With HSE06, we obtain for the polar Pca2₁ phase of HfO₂ with 12.5 cat.% Y and compensating vacancies on 3.12% of O sites, the Y filling adjacent cation planes perpendicular to b in turn (stress-free, Hf28Y4O62 cell) (remark: not checked against measurements) a computed electronic band gap (counting any defect levels) of 5.43 eV.

Calculations on ZB GaN containing 8.33% lithium and 16.7% zirconium (cation basis) (stress-free, one quasi-random Ga36Zr8Li4N48 cell) with HSE06 on r2SCAN+rVV10 geometries (remark: this method missed its lab check) yield a computed electronic band gap (counting any defect levels) of 1.81 eV.

With PBEsol, we obtain for planar-constrained hexagonal h-AlN with 4.17% of the cations replaced by Sr and 4.17% by Ti (stress-free, one quasi-random Al44Sr2Ti2N48 cell) (remark: the same calculation in HSE06 missed its lab check) a computed electronic band gap (counting any defect levels) of 1.55 eV.

Calculations on Ca,W-codoped polar orthorhombic Hf₀.₅Zr₀.₅O₂ (Pca2₁) with 3.12% Ca and 3.12% W on the cation sites (stress-free, one quasi-random Hf15Zr15CaWO64 cell) with HSE06 (remark: not checked against measurements) yield a computed electronic band gap (counting any defect levels) of 4.08 eV.

With HSE06 on r2SCAN+rVV10 geometries, we obtain for a parallel bilayer of MoSi2N4 in AbBcBbA BcCaCcB stacking (under a vertical pressure of 2 GPa, sites lettered from the bottom, anions in capitals) (remark: not checked against measurements) a computed electronic band gap of 2.16 eV.

Calculations on few-layer WS₂ (N = 6) with AbA BcB CaC BcB CaC BcB stacking (sites lettered from the bottom, anions in capitals) with HSE06 on r2SCAN+rVV10 geometries (remark: not checked against measurements) yield a computed electronic band gap of 1.63 eV.

Calculations on wurtzite AlN co-doped with 25% Mg and 25% Hf on the cation sublattice, with the dopants filling adjacent basal planes one after another (stress-free, Al24Mg12Hf12N48 cell) with HSE06 (remark: this method missed its lab check) yield a computed electronic band gap (counting any defect levels) of 3.12 eV.

Calculations on wurtzite GaN with Be on 12.5% of the cation sites and Ge on 12.5% of the cation sites (stress-free, one quasi-random Ga36Be6Ge6N48 cell, uniform polarization reversal through the layered hexagonal structure) with HSE06 on r2SCAN+rVV10 geometries yield a computed electronic band gap (at the transition state) of 2.20 eV.